Formula	Symmetry	System	Theory	Remark	Result
ordered W0.5Mo0.5S2	Cmm2	nanosheet, number of layers: 3	HSE06+D3(BJ)	-	electron affinity 4.1 eV
Zr2N2O	I4/mmm	(1 0 1)-oriented surface, d_slab = 11.3 Å	HISS	-	theoretical energy gap 3.7 eV
PrCrO4	I41/amd	-	SOGGA	-	D(E) averaged from about 0.4 eV below to about 0.4 eV above EF 1.292 states/eV per atom; electron spin polarization in an energy window around EF 98.30 %; largest local spin magnetic moment μ_spin 1.765 μ_B
YScSe2	P-3m1	-	PET-OMat-S (machine-learned potential)	-	cell volume per atom 23 A^3/atom
Zr3S	Cmcm	-	PET-MAD-S 1.6 (machine-learned potential)	-	compression modulus 111 GPa
Sc3Se	Cmcm	(0 0 1)-oriented surface, d_slab = 16.9 Å	PBEsol	-	theoretical energy gap 0.0 eV
HgAg2SiS3Te	Cm	(0 1 0)-oriented surface, d_slab = 11.9 Å	LAK	doubtful: it includes the strain energy of another functional's geometry	γ_surf 0.3 J/m^2
Ti2Pt3S5Se5	Cm	sheet, 1 layer	r²SCAN+D3(BJ)	-	cleavage energy Ecl 0.4 J/m^2